At the PBEsol level, the hafnium chromium nitride HfCrN$_{2}$ [P3m1] (remark: not the ground state) shows a density of 8.792 g/cc, an average nearest-neighbor distance of 1.977 Å, a cell length a of 3.334 Å, a cell parameter along the c axis of 5.073 Å and an average nearest-neighbor distance at the 4-coordinate Cr site of 1.948 Å. According to PBEsol, the titanium tantalum silicide Ti$_{3}$TaSi$_{8}$ [C222] has a density of 5.443 g/cc, an average nearest-neighbor distance of 2.528 Å, a cell length a of 8.214 Å, a b-axis lattice constant of 8.539 Å, a cell parameter along the c axis of 4.778 Å and an average nearest-neighbor distance at the 10-coordinate Ta site of 2.686 Å. According to PBE, the Ti-Ta-Al compound TiTaAl$_{4}$ [Amm2] has a density of 5.806 g/cc, an average nearest-neighbor distance of 2.729 Å, a cell length a of 4.002 Å, a b-axis lattice constant of 3.930 Å, a cell parameter along the c axis of 12.25 Å and an average nearest-neighbor distance at the 12-coordinate Ta site of 2.850 Å. At the PBEsol level, ordered RbBr$_{0.5}$Cl$_{0.5}$ [P4/mmm] shows a density of 3.751 g/cc, an average nearest-neighbor distance of 3.453 Å, a cell length a of 5.636 Å, a cell parameter along the c axis of 3.990 Å and an average nearest-neighbor distance at the 8-coordinate Rb site of 3.453 Å. At the PBE level, Ca2TiRuO6 [I4/m] shows a density of 4.657 g/cc, an average nearest-neighbor distance of 2.058 Å, a cell length a of 5.430 Å, a cell parameter along the c axis of 7.861 Å and an average nearest-neighbor distance at the 12-coordinate Ca site of 2.750 Å. According to PBE, the Nb-Al compound NbAl [P4/mmm] has a density of 5.910 g/cc, an average nearest-neighbor distance of 2.832 Å, a cell length a of 2.832 Å, a cell parameter along the c axis of 4.200 Å and an average nearest-neighbor distance at the 12-coordinate Nb site of 2.879 Å. According to PBE, MnGeS$_{3}$ [R3] (remark: not the ground state) has a density of 4.183 g/cc, an average nearest-neighbor distance of 2.354 Å, a cell length a of 6.142 Å, a cell parameter along the c axis of 16.31 Å and an average nearest-neighbor distance at the 4-coordinate S site of 2.447 Å. Experiment gives Pd2Si (hexagonal, large cell, P-62m) at ambient pressure a density of 9.46 g/cm³. According to r2SCAN, Pd$_{2}$Si (palladium silicide) [Pnnm] (at 15 GPa) has a density of 10.18 g/cc, an average nearest-neighbor distance of 2.458 Å, a min. Si–1NN distance of 2.458 Å, a largest Si–ligand distance in the first coordination shell of 2.458 Å and a change in cell volume of -12.57 %. According to r2SCAN, ordered Ta$_{0.5}$Nb$_{0.5}$P [P1] has a density of 8.801 g/cc, an average nearest-neighbor distance of 2.532 Å, a cell length a of 4.708 Å, a b-axis lattice constant of 6.181 Å and a cell parameter along the c axis of 7.443 Å. At the PBE level, the strontium lead titanium oxide SrPbTi$_{2}$O$_{6}$ [P4/mmm] (P4/mmm order with 67% unlike pairs) shows a density of 6.525 g/cc and an average nearest-neighbor distance of 2.140 Å. As measured, NiF2 (P42/mnm) has a density of 4.7 g/cm³ (298 K) and a = 4.65, c = 3.08 Å (rutile). At the PBEsol level, rutile nickel(II) fluoride shows a density of 4.925 g/cc, an average nearest-neighbor distance of 1.981 Å, a cell length a of 4.630 Å, a cell parameter along the c axis of 3.042 Å and an average nearest-neighbor distance at the 6-coordinate Ni site of 1.991 Å. At the PBEsol level, MoAg6 [Fm-3m] shows a density of 9.489 g/cc, an average nearest-neighbor distance of 2.843 Å, a cell length a of 8.043 Å and an average nearest-neighbor distance at the 10-coordinate Ag site of 2.843 Å. According to PBE, GaIn$_{2}$PAs$_{2}$ [I-4m2] has a density of 5.004 g/cc, an average nearest-neighbor distance of 2.551 Å, a cell length a of 4.211 Å, a cell parameter along the c axis of 17.97 Å and an average nearest-neighbor distance at the 4-coordinate In site of 2.618 Å. At the PBEsol level, GaTaC2 [P63mc] shows a density of 8.668 g/cc, an average nearest-neighbor distance of 2.026 Å, a cell length a of 3.440 Å, a cell parameter along the c axis of 10.27 Å and an average nearest-neighbor distance at the 4-coordinate Ta site of 2.045 Å. According to PBE, Mg$_{2}$GeZn$_{2}$O$_{5}$ [R3m] has a density of 4.210 g/cc, an average nearest-neighbor distance of 2.014 Å, a cell length a of 3.289 Å, a cell parameter along the c axis of 41.92 Å and an average nearest-neighbor distance at the 4-coordinate Ge site of 2.230 Å. Experimentally, WTe2 (orthorhombic, Pmn21) has a density of 9.49 g/cm³. According to PBEsol, WTe$_{2}$ (tungsten ditelluride) [Pa-3] has a density of 10.16 g/cc, an average nearest-neighbor distance of 2.712 Å, a cell length a of 6.595 Å and an average nearest-neighbor distance at the 6-coordinate W site of 2.712 Å.